Ir adatom on Ir(111), 1.5% biaxial tension by transition-state theory on RPBE with r²SCAN+rVV10's prefactor (remark: not checked against measurements) -> rate constant k$_{hop}$(25 °C) per path, easiest direction 9300 s⁻¹, rate constant k$_{hop}$(100 °C) per path, easiest direction 480000 s⁻¹, rate constant k$_{hop}$(250 °C) per path, easiest direction 4.2e+07 s⁻¹, rate constant k$_{hop}$(400 °C) per path, easiest direction 5.1e+08 s⁻¹
lone silicon adatom on otherwise adsorbate-free β-Mo$_2$N(001) by transition-state theory on rev-vdW-DF2 (remark: the same calculation in r2SCAN+rVV10 missed its lab check on barriers) -> rate constant k$_{hop}$(25 °C) per path, easiest direction 3.6e-12 s⁻¹, rate constant k$_{hop}$(100 °C) per path, easiest direction 2.7e-07 s⁻¹, rate constant k$_{hop}$(250 °C) per path, easiest direction 0.10 s⁻¹, rate constant k$_{hop}$(400 °C) per path, easiest direction 120 s⁻¹